DFT results

According to ωB97X-D3(BJ), the transition state for protolytic elimination of CH₄ from Ga(CH₃)₃ + (CH₃)₃CNH₂ to form Ga((CH₃)₃CNH)(CH₃)₂ in the gas phase (singlet path) has a distance between the H and C atoms of the bond being made of 1.42 Å and a H–C Mayer bond order (forming bond) of 0.48.